Computed values

* elementary step CH3OH* → CH3O* + H* on CO-covered Ru(10-15) with 8.9 preadsorbed CO per nm², supercell area of 1.35 nm²: rev-vdW-DF2 (remark: this method missed its lab check on clean surfaces' barriers; the layer rearranges into a higher form than its reference, and a lower one may exist; the search may have missed a lower arrangement of the layer) activation energy from the adsorbed reactant 0.62 eV, reverse Ea relative to isolated adsorbed products 0.98 eV, transition-state energy relative to that on the clean surface, both referenced to the gas phase 0.28 eV
* elementary step N2O* → NO* + N* on PF3-covered Rh(111) with 3.0 preadsorbed PF3 per nm², supercell area of 1.01 nm²: rev-vdW-DF2 (remark: this method missed its lab check on clean surfaces' barriers; the saddle is mainly another motion than the bond's breaking) activation energy from the adsorbed reactant 0.17 eV, reverse Ea relative to isolated adsorbed products 2.07 eV, ETS − E(gas-phase reactant) -0.36 eV, transition-state energy relative to that on the clean surface, both referenced to the gas phase 0.04 eV
* the reaction Ir(cyclo[CCH2CH2CHCHCH2CH2CH])(Cp)* → Ir(Cp)* + cyclo[CCH2CH2CHCHCH2CH2CH]* on Ir(100): optB88-vdW//rev-vdW-DF2 (remark: the same calculation in rev-vdW-DF2 missed its lab check; an adsorbate's ring lies on the surface, and has nearly left its metal; the saddle is mainly another motion than the bond's breaking; further bonds break past the saddle) activation energy from the adsorbed reactant 0.93 eV
* *BH3 → *BH2 + *H on Mo(321) predosed with fluorine to 10.8 atoms nm⁻², supercell area of 1.11 nm²: rev-vdW-DF2 (remark: this method missed its lab check on clean surfaces' barriers; the layer rearranges into a higher form than its reference, and a lower one may exist) activation energy from the adsorbed reactant 0.25 eV
* reaction Al(Me-amd)(C2H5)* → Al(Me-amd)* + C2H5* on Al/Cu-terminated η2-CuAl(001) (axes b < c < a), Me-amd: N,N'-dimethylacetamidinate: rev-vdW-DF2 (remark: this method missed its lab check; a much lower path may exist) activation energy from the adsorbed reactant 1.65 eV
* CH3C(CH3)OH* → CH3C(CH2)OH* + H* on Pt(111): rev-vdW-DF2 (remark: this method missed its lab check) activation energy from the adsorbed reactant 0.71 eV
* elementary step SiHCl3* → SiHCl2* + Cl* on CoSi2(111) (Si termination) with CO pre-adsorbed at 3.6 per nm², supercell area of 1.12 nm²: rev-vdW-DF2 (remark: this method missed its lab check on clean surfaces' barriers) activation energy from the adsorbed reactant 1.27 eV, reverse Ea relative to isolated adsorbed products 1.67 eV, ETS − E(gas-phase reactant) 0.80 eV, transition-state energy relative to that on the clean surface, both referenced to the gas phase 0.17 eV